Calculated properties

According to r2SCAN+rVV10//rev-vdW-DF2, the reaction Rh(acac)(cod)* → Rh(CH3C(O)CHC(CH2)O)(cod)* + H* on Rh(111) precovered with 5.7 CO per nm² (1.57 nm² cell, acac: acetylacetonate, cod: 1,5-cyclooctadiene) (remark: the same calculation in rev-vdW-DF2 missed its lab check on clean surfaces' barriers; the slab's lower magnetic state isn't used) has an Ea from the adsorbed reactant of 0.42 eV and a TS energy shift, covered minus clean surface, gas-referenced of -0.34 eV.

At the RPBE//rev-vdW-DF2 level, the reaction Ir(C2H4)2(Cp)* → Ir(C2H4)2* + (Cp)* on Ir(211) precovered with 7.7 NH per nm² (1.82 nm² cell) (remark: an adsorbate's ring lies on the surface, and has nearly left its metal; the reactant is unbound in this method, so this means little) shows an Ea from the adsorbed reactant of 0.20 eV.

According to r2SCAN+rVV10//rev-vdW-DF2, the reaction Ru(dmbd)(CO)3* → Ru(CO)3* + dmbd* on Ru(10-15) precovered with 11.8 H per nm² (1.69 nm² cell, dmbd: 2,3-dimethylbutadiene) (remark: the same calculation in rev-vdW-DF2 missed its lab check on clean surfaces' barriers; an adsorbed state may be short-lived; it may split as it lands; DFT didn't follow the whole path) has an Ea from the adsorbed reactant of 0.73 eV.